Calculations on an O vacancy with added Cl (charge 0; spin moment 1 μB; 0.6 Å into the orthorhombic Hf0.5Zr0.5O2 from the interface; nearest its centre are Cl at 0.0 Å, Zr at 2.4 Å and Hf at 2.5 Å) in a stack of (100)-oriented orthorhombic Hf0.5Zr0.5O2 on amorphous SiO2 with PBEsol on HSE06 geometries (remark: atoms' shifts narrowly missed their lab check; one small model of the interface; the alloy is an ordered stand-in) yield a defect-induced initial-state ΔEB(Zr 3d) for one atom at a distance of 2.4 Å from the defect center of -0.26 eV, a defect-induced initial-state ΔEB(Hf 4f) for one atom at a distance of 2.5 Å from the defect center of 0.51 eV, an initial-state O 1s core-electron binding energy shift (ΔCEBE) induced by the defect on one atom lying 2.7 Å from its centre, the lower in value of 2 classes at that radius of -0.04 eV, an initial-state O 1s core-electron binding energy shift (ΔCEBE) induced by the defect on one atom lying 2.7 Å from its centre, the higher in value of 2 classes at that radius of 0.10 eV, an initial-state O 1s core-electron binding energy shift (ΔCEBE) induced by the defect on one atom lying 2.8 Å from its centre, the lower in value of 2 classes at that radius of -0.03 eV and a defect-induced initial-state O 1s binding-energy shift averaged over 2 atoms 2.8 Å from the defect center (higher-valued of 2 site types at that distance) of 0.17 eV.
With LAK, we obtain for F interstitial in a stack of amorphous ZrO2 between two TiN(001) electrodes with 5.2 more O per nm² (2.4 Å from the terminating plane of the electrode at interface 1, density per area 8.6×10¹³ cm⁻²) (remark: one site in one model; only metastable here; includes a wider rearrangement of the stack; another form of the defect shifts it differently; only its sign was checked against measurements) a shift of the metal/oxide barrier for electrons (positive toward higher effective work function) of 0.19 eV.
Calculations on a surface O atom (bonded to 3 Zr, and to Si of the adsorbate; 0.9 Å below the adsorbate-free surface's top heavy atom) beside intact adsorbed Si2H6 on hydroxyl-covered monoclinic ZrO2(-111) with a bridging OH density of 4.5 × 10¹⁴ cm⁻² (surface coverage 0.75 nm⁻²) with PBEsol ΔSCF on r2SCAN+rVV10 geometries (remark: its lab check passed, but had no case like this; a bond of the surface opens) yield an EB(O 1s) (adsorbate-free surface E_vac = 0, calibrated to one experimental line) of 534.96 eV and an O 1s BE shift from the substrate signal of 0.13 eV.
With HSE06 on r2SCAN geometries, we obtain for a Ga atom (bonded to 4 O; 2.47 Å from the defect) at interstitial H (charge -1; as a hydroxyl; nearest metals Ga at 2.5 Å, Zn at 2.5 Å, Ga at 2.6 Å, Ga at 2.7 Å and Ga at 2.9 Å) in amorphous ternary oxide containing gallium and zinc in a mole ratio of 5 to 1 (remark: such values missed their lab check; a learned potential made the glass; metals trap two of the electrons) a ⁷¹Ga quadrupolar coupling constant C_Q of -26.1 MHz.
With GGA-PBEsol, we obtain for a single Ga adatom on Cu(100) (remark: the same calculation in r2SCAN+rVV10 missed its lab check on barriers) a minimum activation energy for surface diffusion by hopping of 0.454 eV and an exchange diffusion barrier with a surface atom of 0.800 eV.
With HSE06-D3(BJ)//r2SCAN+rVV10 with a ωB97M-V cluster correction, we obtain for the reaction O-H* + ZrCp(NMe2)3 → O-Zr(C5H5)(NMe2)2* + HNMe2 (first ligand exchange) on Si(100)-(2×1), with one OH and one H on each dimer, and every OH on the same side of the row (1.18 nm² cell) (remark: not checked against measurements) an initial-state adsorption energy ΔE_ads (negative if energetically favourable) of -1.06 eV, a reaction energy from separated reactants to separated products of -1.69 eV, a reaction energy ΔEr before product desorption, referenced to the separated reactants of -1.93 eV and a gaseous product desorption energy of 0.25 eV.
Calculations on an In atom (bonded to 5 O; 3.95 Å from the defect) at an O vacancy with one H 6.8 Å away (charge +1; as H on metal; the missing O was bonded to 2 In, 1 Ga and 1 Zn; the metals nearest to the vacant site are Zn at 1.9 Å, In at 1.9 Å, Ga at 2.3 Å, In at 2.5 Å and In at 3.4 Å) in amorphous In-Ga-Zn oxide (In:Ga:Zn = 3:2:1) with r²SCAN (remark: such values missed their lab check, which had only other elements; a learned potential made the glass; includes a lasting rearrangement of the glass) yield an indium-115 quadrupolar coupling C_Q of -159 MHz and an EFG asymmetry parameter η of 0.49.
With r²SCAN, we obtain for interstitial B in MgZn7Se8 in F-43m (an ordered alloy) a distance between B and its nearest neighbor Zn in the +1 charge state of 1.94 Å, a distance between B and its nearest neighbor Se in the 0 charge state of 1.87 Å and a distance between B and its nearest neighbor Se in the -1 charge state of 1.94 Å.
Calculations on V on Mo's site in MoC in P-6m2 with RPBE on r2SCAN geometries (remark: not checked against measurements) yield a V impurity formation energy, referenced to bulk V and bulk Mo of 0.07 eV.
Calculations on Si migration by the vacancy mechanism in Nb4N3 in I4/mmm (on Nb's site, paired with a vacancy of Nb) with optB86b-vdW on r2SCAN geometries (remark: the same calculation in r2SCAN missed its lab check) yield an Ea for diffusion at constant cv of 3.16 eV.
Calculations on c-BN:Be (F-43m) with Be_B on 3.12% of B sites, 2.7×10²¹ cm⁻³ (periodically repeated neutral dopants, lattice constants fixed at the undoped r2SCAN values, no SOC) with TASK on r2SCAN geometries (remark: the same calculation in HSE06 missed its lab check) yield an optical effective mass of the valence-band holes of 0.729 m_e and an unscreened plasma frequency of 2.24 eV.
With RPBE//rev-vdW-DF2, we obtain for the dissociation of SiClN(C(CH3)(NCH3))(CH3)* into SiN(C(CH3)(NCH3))(CH3)* and Cl* on Co/Si-terminated CoSi2(110) (remark: not checked against measurements) a ΔE of reaction with adsorbates at infinite separation of -0.72 eV.
Calculations on an ordered monolayer of the phosphonic acid C6H7O3P (R-PO(OH)2 → RPO3H* + ½ H2, R = phenyl) on pristine (110) face of RuAl with BEEF-vdW on rev-vdW-DF2 geometries (remark: this kind of calculation missed its lab check; r2SCAN+rVV10's magnetism here may be an artefact; at one density or more, a ring has leant over, and binds through its carbons) yield a grafting density σ with the lower energy per molecule (tested at 3.19 and 3.99) of 3.99 molecules/nm².
With DD-r2SCAN, we obtain for a pair made of a Mn-for-Ga substitution and a N-site vacancy in GaN (gallium nitride) (spin magnetic moments of 3 and 4 μB in charge states +2 and +1, respectively) (remark: such values missed their lab check) a reorganisation energy λ for q = +2, starting at the q = +1 equilibrium geometry of 0.63 eV, a Huang–Rhys factor S for relaxation in charge state +2 from the geometry of charge state +1 of 16, an effective harmonic phonon energy of the q = +2 potential energy curve in the +2/+1 configuration coordinate diagram of 35 meV, a reorganisation energy λ for q = +1, starting at the q = +2 equilibrium geometry of 0.75 eV, a Huang–Rhys factor S for relaxation in charge state +1 from the geometry of charge state +2 of 18 and an effective harmonic phonon energy of the q = +1 potential energy curve in the +2/+1 configuration coordinate diagram of 36 meV.
With PBEsol on rescaled r2SCAN geometries, we obtain for a freestanding [100]-oriented nanowire, 1.32 nm in diameter, of ScAl in Pm-3m (wire stoichiometry Al12Sc12, 24 atoms in the 1D unit cell) (remark: not checked against measurements) an energy per atom relative to the bulk crystal at 0 K of 0.584 eV atom⁻¹ and a surface excess energy based on nominal area at 0 K of 1.63 J/m².
With rev-vdW-DF2, we obtain for an ordered monolayer of the amine C10H6F17N (R-NH2 → RNH2*, R = 1H,1H,2H,2H-perfluorodecyl) on bare hexagonal La2O3(0001) (remark: not checked against measurements; a small difference, which magnifies errors) a differential reaction energy per molecule from 2.49 to 2.99 molecules/nm² (negative = favorable) of -1.8 eV and a differential reaction energy per molecule from 2.99 to 3.74 molecules/nm² (negative = favorable) of -1.0 eV.
With DD-r2SCAN, we obtain for B on Al's site next to Ca on Al's site in wurtzite AlN in P63mc (in its lowest form at each charge) (remark: not checked against measurements) a trace of the relaxation volume tensor for q = +1, EF at the VBM of 8.4 Å^3, a relaxation volume ΔV_rel of the +1 charge state, Fermi energy at the conduction band edge of 15.4 Å^3, a sensitivity of the defect formation energy to biaxial tensile strain in the (001) plane, charge state +1, electron chemical potential at the VBM of -132 meV/%, a dE_f/dε for uniaxial stress ∥ [100] (ε > 0 in tension, q = +1, EF = E_VBM, min. over orientations) of -92 meV/% and a maximum strain derivative of the defect formation energy over orientations, uniaxial tension along [100], charge state +1, Fermi level at the VBM of 41 meV/%.
With GGA-PBEsol, we obtain for the band of the skeletal bend at N bonded to two C and Hf (mixed with the skeletal bend at Hf bonded to Ge and three N; the higher in wavenumber of 2 such; one mode per cell) at the reacting site after the step Ge-H* + Hf(NEtMe)4 → Ge-Hf(NEtMe)3* + HNEtMe on 2×1-reconstructed (100) face of germanium with one hydrogen atom chemisorbed on every dimer atom (computational cell 1.3 nm² in area) (remark: not checked against measurements; the product may have lower forms; rough, from few k-points) an IR intensity per cell summed over both in-plane directions of 2.4 km/mol.
Calculations on a Ga atom (bonded to 5 O; 3.65 Å from the defect) at an O vacancy holding two H (charge 0; as two H on metals; the missing O was bonded to 3 Ga; nearest metals Ga at 1.8 Å, Ga at 1.9 Å, Ga at 2.0 Å, Ga at 2.8 Å and Ga at 3.2 Å) in amorphous form of Ga2O3 with HSE06 on r2SCAN geometries (remark: such values missed their lab check; a learned potential made the glass; the sign means little, as η is near 1) yield a ⁷¹Ga quadrupolar coupling constant C_Q of 18.7 MHz.
Calculations on Ir in place of one Pt atom in the top plane of the Pt(111) surface with r2SCAN+rVV10 on rescaled rev-vdW-DF2 geometries (remark: the same calculation in rev-vdW-DF2 missed its lab check on pure metals) yield a substitution energy E_sub (Ir on the Pt site, elemental solid reference states) of 0.67 eV and an energy of segregation from the corresponding site 4.6 Å deep to this site (negative if favorable) of 0.44 eV.
Calculations on an O atom (neighbours Zn at 2.12 Å (which has 4 O), In at 2.12 Å (6 O), In at 2.19 Å (6 O), In at 2.30 Å (6 O)) in amorphous ternary oxide containing indium and zinc in a mole ratio of 2 to 1 (quenched structure 6, no defects) with r²SCAN (remark: not checked against measurements; a learned potential made the glass) yield an initial-state O 1s core-level shift (CLS) from the mean O binding energy in the defect-free film of -0.15 eV.
With LDA on r2SCAN+rVV10 geometries, we obtain for a free-standing (001) film of 6 cation layers cut from antipolar orthorhombic (Pbca) ZrO2 (indexed on a 10.1 × 5.3 × 5.1 Å cell, bare, doped with 1 Sr for Zr and 1 O vacancy per 53 Å² cell, dopants in the middle layers) (remark: not checked against measurements; the doped film is only metastable; includes a rearrangement of a face) a solution energy with chemical potentials set by B1 SrO and m-ZrO2 of 0.719 eV per Sr and a magnitude of the dopant-induced change in the vacuum potential step across the slab of 0.28 eV.
Calculations on the reaction Al(CH3CH(CH2)CH3)2* + Ni(tmeda)Cl2* → Al(CH3CH(CH2)CH3)2Cl* + Ni(tmeda)Cl* on Al-terminated Ni2Al3(10-11) (tmeda: tetramethylethylenediamine) with harmonic transition-state theory on RPBE//rev-vdW-DF2 (remark: only an estimate, as no saddle converged) yield a log10 of the site-normalized forward rate constant in s⁻¹ at unit coverages, 200 °C of -5.2, a log10 of the site-normalized forward rate constant in s⁻¹ at unit coverages, 300 °C of -2.4, a log10 of the site-normalized forward rate constant in s⁻¹ at unit coverages, 400 °C of -0.4 and a 300 °C reverse rate constant per site at unit coverages, log10(k/s⁻¹) of -6.7.
Calculations on a pair made of a S-for-O substitution and an O-site vacancy in monoclinic hafnium oxide in P21/c (charge +1, spin 1/2, on the O site with 3 Hf at a mean 2.08 Å and the O site with 3 Hf at a mean 2.08 Å, about C1 symmetry, nucleus: Hf with 5 O at 2.07 to 2.16 Å and 1 S at 2.37 Å, 3.56 Å from the atom with the most spin) with DD-PBE0 on HSE06 geometries (remark: hardly checked against measurements for such a metal; the orbital term is left out, and may be large; the isotropic part lacks core polarization) yield a ¹⁷⁷Hf isotropic hyperfine parameter a_iso of 8.59 MHz and an axial part (A∥ − A_iso)/2 of the ¹⁷⁷Hf hyperfine tensor of 5.01 MHz.